Computed values

DFT (PBE) run on Sn2CGe (P-4m2), N_C, doped with 12.5% nitrogen finished: a = 3.983 Å, unit cell dimension c = 5.708 Å, doped-site bond distance d_avg, averaged over the 4 nearest neighbours = 2.336 Å, relative change in mean atomic volume = 0.156 %
DFT (PBE) run on AuBe5 (F-43m), Si_Be (6-fold site), doped with 5% silicon finished: a = 6.189 Å, doped-site bond distance d_avg, averaged over the 6 nearest neighbours = 2.234 Å, relative change in mean atomic volume = 3.783 %
DFT (PBEsol) run on B1 PbTe, Bi_Pb, sublattice concentration 1/16 finished: a = 6.441 Å, doped-site bond distance d_avg, averaged over the 6 nearest neighbours = 3.172 Å, relative change in mean atomic volume = -0.203 %
r2SCAN meta-GGA run on Hf6CN3 (Pm) finished: a = 5.577 Å, lattice parameter b = 3.221 Å, unit cell dimension c = 7.998 Å, angle between the a and c axes of the conventional cell = 103.4 °
r2SCAN meta-GGA run on Al3Ga3N5P (P3m1), C_N (site 3 of 5), sublattice concentration 1/15 finished: a = 3.237 Å, unit cell dimension c = 16.21 Å, doped-site bond distance d_avg, averaged over the 4 nearest neighbours = 1.935 Å, relative change in mean atomic volume = 0.138 %
DFT (PBE) run on rock-salt BiY (Fm-3m) finished: a = 6.331 Å, volumetric mass density = 7.796 g/cm^3, average nearest-neighbor distance ⟨dNN⟩ = 3.166 Å, closest atom–atom distance = 3.166 Å; vs lab value: a = 6.256 Å (NaCl type)
DFT (PBEsol) run on CdBa3F8 (Pm) finished: a = 6.622 Å, lattice parameter b = 3.980 Å, unit cell dimension c = 7.541 Å
DFT (PBEsol) run on In3P2Sb (I-4m2) finished: a = 4.318 Å, unit cell dimension c = 18.20 Å, volumetric mass density = 5.169 g/cm^3, average nearest-neighbor distance ⟨dNN⟩ = 2.610 Å, closest atom–atom distance = 2.577 Å
DFT (PBEsol) run on Co (Fm-3m) finished: a = 3.470 Å; vs lab value: a = 3.55 Å (fcc, 298 K)
DFT (PBE) run on Zn3SSe2 (P63mc), I_Se (site 1 of 2), doped with 25% iodine finished: a = 4.007 Å, unit cell dimension c = 20.89 Å, doped-site bond distance d_avg, averaged over the 4 nearest neighbours = 2.910 Å, relative change in mean atomic volume = 7.760 %
r2SCAN meta-GGA run on Cu2Na2TeO6 (C2/m), P_O (4-fold site), sublattice concentration 1/24 finished: a = 5.863 Å, lattice parameter b = 8.713 Å, unit cell dimension c = 6.039 Å, doped-site bond distance d_avg, averaged over the 2 nearest neighbours = 2.225 Å, relative change in mean atomic volume = 3.783 %
DFT (PBE) run on SnSi5C2 (Cm) finished: a = 12.12 Å, lattice parameter b = 3.570 Å, unit cell dimension c = 6.233 Å, volumetric mass density = 3.538 g/cm^3, average nearest-neighbor distance ⟨dNN⟩ = 2.053 Å, angle between the a and c axes of the conventional cell = 99.71 °
DFT (PBEsol) run on rutile GeO2 (P42/mnm), with -0.5% equibiaxial strain applied parallel to (001) finished: a = 4.405 Å, unit cell dimension c = 2.896 Å; vs lab value: unstrained GeO2 (tetragonal, P42/mnm): a = 4.4, c = 2.9 Å
DFT (PBE) run on WTa3Si2 (C2) finished: a = 7.956 Å, lattice parameter b = 6.128 Å, unit cell dimension c = 7.947 Å, angle between the a and c axes of the conventional cell = 100.9 °
r2SCAN meta-GGA run on Ba2TiSnO6 (Fm-3m), Ga substituting for Sn, 1 in 4 finished: a = 8.106 Å, doped-site bond distance d_avg, averaged over the 6 nearest neighbours = 2.058 Å, relative change in mean atomic volume = -0.943 %
r2SCAN meta-GGA run on NbAlO4 (Pbcn), Hg_Al, sublattice concentration 1/8 finished: a = 4.488 Å, lattice parameter b = 11.50 Å, unit cell dimension c = 4.805 Å, doped-site bond distance d_avg, averaged over the 6 nearest neighbours = 2.188 Å, relative change in mean atomic volume = 2.967 %